Calculated properties

- wurtzite AlN [P63mc], S on N's site next to a vacancy of N, charge -1, spin 1/2, about C1 symmetry, nucleus: Al with 4 N at 1.86 to 1.90 Å, 6.07 Å from the atom with the most spin: HSE06 (remark: the isotropic part lacks core polarization) isotropic ²⁷Al hyperfine coupling a 23.8 MHz, axial ²⁷Al hyperfine coupling b (A∥ = a + 2b) 1.58 MHz
- α-Al2O3, Zn-N pair (Zn_Al–N_O), charge -1, spin 1/2, about C1 symmetry, nucleus: Al with 5 O at 1.87 to 1.98 Å and 1 N at 1.88 Å, 1.88 Å from the atom with the most spin: r2SCAN on HSE06 geometries (remark: the isotropic part lacks core polarization) isotropic ²⁷Al hyperfine coupling a -29.0 MHz, axial ²⁷Al hyperfine coupling b (A∥ = a + 2b) 1.08 MHz